Q: What does r2SCAN+SOC give for substitutional Zn on the Pt site in Pt<sub>4</sub>Ag<sub>5</sub> (I4/mmm) (sublattice concentration 1/12) (remark: doubtful)?
A: The energy of substitution is -0.97 eV.

Q: What does PET-OMat-S (machine-learned potential) give for Mn substituting for Mg in MgTi (P4/nmm) (1 in 18)?
A: The energy of substitution is 0.73 eV.

Q: What does r²SCAN give for substitutional Sc on the Ti site in Ti<sub>2</sub>Co<sub>3</sub>Ni (R-3m) (sublattice concentration 1/8)?
A: The energy of substitution is -2.38 eV.

Q: What does HSE give for substitutional Ca on the Ba site (14-fold site) in Ba<sub>5</sub>Ag<sub>3</sub> (P6<sub>3</sub>/mcm) (sublattice concentration 1/20) (remark: doubtful: it includes the strain energy of another functional's geometry)?
A: The energy of substitution is -0.09 eV.

Task: estimate the LDA result for substitutional Mo on the Ta site in tantalum disilicide (TaSi<sub>2</sub>) (P3<sub>2</sub>12) (sublattice concentration 1/9) (remark: doubtful: it includes the strain energy of another functional's geometry).
Answer: energy of substitution 0.14 eV

Task: estimate the GGA-PBEsol result for substitutional Cu on the Al site in Fe<sub>2</sub>Al<sub>3</sub>Si (Fd-3m) (sublattice concentration 1/12).
Answer: energy of substitution 0.51 eV

Q: What does GAM give for substitutional Zn on the Mg site in MgCu<sub>5</sub> (F-43m) (sublattice concentration 1/4)?
A: The energy of substitution is 0.23 eV.

Q: What does HSE give for substitutional Ca on the Sr site (site 1 of 2) in Sr<sub>3</sub>Zr<sub>2</sub>RuO<sub>9</sub> (P4/mmm) (sublattice concentration 1/6)?
A: The energy of substitution is 0.60 eV.

Q: What does HSE give for substitutional Te on the S site (site 1 of 4) in Li<sub>2</sub>CoGeS<sub>4</sub> (Pc) (sublattice concentration 1/16)?
A: The energy of substitution is 1.18 eV.

Task: estimate the PET-OMat-S (machine-learned potential) result for Al substituting for Zn in Zr2CoZn (P4/mmm) (1 in 8).
Answer: energy of substitution -0.25 eV

Task: estimate the GGA-PBEsol result for substitutional Ga on the Fe site in FeAl<sub>6</sub> (Cmcm) (sublattice concentration 1/4).
Answer: energy of substitution 2.80 eV

Q: What does PET-MAD-S 1.6 (machine-learned potential) give for Sb substituting for Te in Cu3NbSe3Te (R3m) (1 in 4)?
A: The energy of substitution is 1.24 eV.

Q: What does SevenNet-0 (machine-learned potential) give for Na substituting for Sr (8-fold site) in Sr3PdP4 (Immm) (1 in 12)?
A: The energy of substitution is 1.83 eV.

Task: estimate the HSE result for Y substituting for Ca in Sr2CaTaO6 (P21/c) (1 in 4).
Answer: energy of substitution -5.04 eV

Task: estimate the r2SCAN+D3(BJ) result for V substituting for W (next to 2 S and 4 Se) in W3ReSSe7 (P1) (1 in 6) (remark: doubtful: the cell's symmetry or starting geometry may have kept it from a lower structure).
Answer: energy of substitution -0.75 eV

Q: What does r2SCAN+SOC give for substitutional Ti on the Nb site (site 2 of 2) in NbRh (Pmma) (sublattice concentration 1/12) (remark: doubtful: it includes the strain energy of another functional's geometry)?
A: The energy of substitution is -0.69 eV.

Q: What does HSE give for substitutional Bi on the Sb site (site 2 of 2) in CsNaMg<sub>2</sub>Sb<sub>2</sub> (P4mm) (sublattice concentration 1/8) (remark: doubtful: it includes the strain energy of another functional's geometry)?
A: The energy of substitution is 0.36 eV.

Task: estimate the BEEF-vdW result for substitutional Cr on the Nb site (12-fold site) in Nb<sub>5</sub>As<sub>4</sub> (I4/m) (sublattice concentration 1/15).
Answer: energy of substitution 0.96 eV

Task: estimate the rev-vdW-DF2 result for substitutional Au on the Zn site in kesterite CZGeS (I-4) (sublattice concentration 1/4) (remark: doubtful: it includes the strain energy of another functional's geometry).
Answer: energy of substitution 2.02 eV

Q: What does r²SCAN give for substitutional Cu on the Cd site in wurtz-stannite Ag<sub>2</sub>CdSiS<sub>4</sub> (sublattice concentration 1/4)?
A: The energy of substitution is 1.52 eV.

Q: What does SCAN+rVV10 give for substitutional Sn on the In site in Hf<sub>10</sub>In<sub>3</sub>Sb<sub>3</sub> (P-62m) (sublattice concentration 1/6) (remark: doubtful: it includes the strain energy of another functional's geometry)?
A: The energy of substitution is -0.48 eV.

Q: What does MACE-MPA-0+D3(BJ) (machine-learned potential) give for substitutional Ir on the Hg site in cinnabar-type mercury(II) selenide (sublattice concentration 1/12)?
A: The energy of substitution is 0.74 eV.

Task: estimate the r²SCAN result for substitutional Ag on the In site (5-fold site) in SrMgIn<sub>3</sub> (I-4m2) (sublattice concentration 1/15).
Answer: energy of substitution 0.15 eV

Q: What does GGA-PBEsol give for substitutional Zr on the In site (6-fold site) in Pt<sub>2</sub>In<sub>3</sub> (P-3m1) (sublattice concentration 1/18) (remark: doubtful)?
A: The energy of substitution is -0.72 eV.

Q: What does HSE give for Sn substituting for Bi in Mg2ScBiO6 (R3) (1 in 4) (remark: doubtful: it includes the strain energy of another functional's geometry)?
A: The energy of substitution is -0.10 eV.

Q: What does HSE give for N substituting for C in Zr3AlC2 MAX phase (P63/mmc) (1 in 16)?
A: The energy of substitution is -1.84 eV.

Q: What does r²SCAN give for substitutional Hf on the Ag site in Ti<sub>2</sub>Ag (I4/mmm) (sublattice concentration 1/9)?
A: The energy of substitution is 1.00 eV.

Q: What does HSE give for substitutional Hf on the Te site in paratellurite (tellurium(IV) oxide) (sublattice concentration 1/8) (remark: doubtful: it includes the strain energy of another functional's geometry)?
A: The energy of substitution is -7.48 eV.

Task: estimate the r2SCAN+SOC result for Te substituting for As in Ba2Ag2AsSb (P-6m2) (1 in 4).
Answer: energy of substitution -0.13 eV

Task: estimate the PET-MAD-S 1.6 (machine-learned potential) result for substitutional Pb on the In site (6-fold site) in MgSnIn<sub>4</sub>S<sub>8</sub> (R3m) (sublattice concentration 1/8).
Answer: energy of substitution 0.63 eV

Q: What does GGA-PBEsol give for substitutional Cl on the O site (next to 1 Mg and 3 Mo) in MgMo<sub>2</sub>O<sub>5</sub> (Cmcm) (sublattice concentration 1/30) (remark: doubtful: the cells may differ in a second way, such as a distortion that only some of them made, so their differences needn't come from the stated change)?
A: The energy of substitution is 2.93 eV.

Task: estimate the PET-OMat-S+D3(BJ) (machine-learned potential) result for substitutional Pb on the Bi site (site 2 of 3) in Bi<sub>3</sub>SbSe<sub>3</sub>Te<sub>3</sub> (Cm) (sublattice concentration 1/9).
Answer: energy of substitution -0.15 eV